{"formula": "Sc₆CoNi₃Zn₂", "sg": "I4mm, tetragonal", "case": "-0.8% equibiaxial strain in (001)", "xc": "GGA-PBEsol", "volume per atom [Å^3/atom]": 15.8}
{"formula": "SrPtO₃", "sg": "Imma, orthorhombic", "case": "-1% equibiaxial strain in (100)", "xc": "r²SCAN", "remark": "without LO-TO splitting", "ω_max(Γ) [cm⁻¹]": 660}
{"formula": "TiRh₄", "sg": "I4/mmm, tetragonal", "case": "at the lattice parameters of CrRh₄", "xc": "MACE-MPA-0 (machine-learned potential)", "remark": "without LO-TO splitting", "ω_max(Γ) [cm⁻¹]": 212}
{"formula": "TaAlCu4", "sg": "F-43m", "xc": "HSE", "bulk elastic modulus [GPa]": 155}
{"formula": "In2Ga3P4Sb", "sg": "R3m", "xc": "r²SCAN+D3(BJ)-ATM", "remark": "doubtful: so small a gap may close between the k-points", "theoretical bandgap energy [eV]": 0.02}
{"formula": "K2BaSnI6", "sg": "R3", "case": "+0.8% uniaxial strain along [11-20]", "xc": "HSE", "remark": "without LO-TO splitting", "ω_max(Γ) [cm⁻¹]": 105}
{"formula": "TaW₂B₆", "sg": "R-3m, rhombohedral", "case": "ε_[11-20] = -1.5%, uniaxial", "xc": "WC", "near-Fermi-level density of states (DOS, window half-width ≈ 0.2 eV) [states/eV per atom]": 0.305}
{"formula": "TiMo₃", "sg": "Immm, orthorhombic", "xc": "GGA-PBEsol", "volume per atom [Å^3/atom]": 15.3}
{"formula": "Mo2S2SeTe", "sg": "Cm", "case": "-2% biaxial strain in the (100) plane", "xc": "rVV10", "E_strain [meV atom⁻¹]": 10.83, "mean in-plane normal stress in the tension-positive convention [GPa]": -4.251}
{"formula": "In₃GaSe₄", "sg": "R3m, rhombohedral", "case": "ε_[11-20] = +1.6%, uniaxial", "xc": "MACE-MPA-0+D3(BJ) (machine-learned potential)", "remark": "without LO-TO splitting", "ω_max(Γ) [cm⁻¹]": 250}
{"formula": "BaMg₄Ge₂Si", "sg": "P4/mmm, tetragonal", "xc": "SevenNet-l3i5 (machine-learned potential)", "lowest ω_opt(Γ) (< 0 if imaginary) [cm⁻¹]": 70.82}
{"formula": "RbKTl₂Br₃Cl", "sg": "Pm, monoclinic", "xc": "HSE", "theoretical bandgap energy [eV]": 4.22}
{"formula": "HgMg₃SeTe₃", "sg": "Amm2, orthorhombic", "xc": "GGA-PBEsol", "orientationally averaged effective hole mass (harmonic average) [m_e]": 0.276, "Voigt–Reuss–Hill shear modulus [GPa]": 12.63, "E_VRH [GPa]": 34.22, "max. Γ phonon freq. (computed cell) [cm⁻¹]": 287.3, "Poisson's ratio (Voigt–Reuss–Hill average)": 0.355, "polycrystalline longitudinal elastic wave velocity vl [km s⁻¹]": 3.414}
{"formula": "Au₂SiSe₃", "sg": "Cmc2₁, orthorhombic", "xc": "HSE06+D3", "volume per atom [Å^3/atom]": 26.2}
{"formula": "Pt₃SeS₃Te₂", "sg": "P3m1, trigonal", "xc": "r²SCAN+D3(BJ)", "volume per atom [Å^3/atom]": 20.5}
{"formula": "Ti₂NbSi₃", "sg": "P-6m2, hexagonal", "xc": "vdW-DF3-opt1", "near-Fermi-level density of states (DOS, window half-width ≈ 0.2 eV) [states/eV per atom]": 0.536}
{"formula": "2H-Ag", "xc": "GGA-PBEsol", "remark": "without LO-TO splitting", "ω_max(Γ) [cm⁻¹]": 178}
{"formula": "Sr₆SnSiO₂", "sg": "Fm-3m, cubic", "xc": "optPBE-vdW", "Voigt–Reuss–Hill shear modulus [GPa]": 38.13, "E_VRH [GPa]": 90.26, "max. Γ phonon freq. (computed cell) [cm⁻¹]": 336.6, "Poisson's ratio (Voigt–Reuss–Hill average)": 0.184, "polycrystalline longitudinal elastic wave velocity vl [km s⁻¹]": 4.751, "transverse sound velocity vt of the polycrystalline aggregate [km s⁻¹]": 2.957}
{"formula": "RbAlTe₂", "sg": "I4/mcm, tetragonal", "xc": "PET-MAD-S 1.6 (machine-learned potential)", "E_f [eV/atom]": -0.99}
{"formula": "W₇Ir", "sg": "Pm-3, cubic", "xc": "PET-MAD-S 1.6 (machine-learned potential)", "polycrystalline longitudinal elastic wave velocity vl [km s⁻¹]": 4.664, "transverse sound velocity vt of the polycrystalline aggregate [km s⁻¹]": 2.524, "ΘD (elastic) [K]": 333.9}
{"formula": "Bi₄As₂Se₃O", "sg": "Cm, monoclinic", "xc": "MACE-MPA-0 (machine-learned potential)", "volume per atom [Å^3/atom]": 27.9}
{"formula": "Mo₂InC", "sg": "P-6m2, hexagonal", "xc": "BLYP", "volume per atom [Å^3/atom]": 15.3}
{"formula": "InAl3P2Sb2", "sg": "Cm", "case": "-1% biaxial strain in the (001) plane", "xc": "HSE", "first-shell Al bond distance (max.) [Å]": 2.682, "strain perpendicular to the (001) plane [%]": 0.811}
{"formula": "In₂N", "sg": "R-3m, rhombohedral", "xc": "SCAN+rVV10", "volume per atom [Å^3/atom]": 17.1}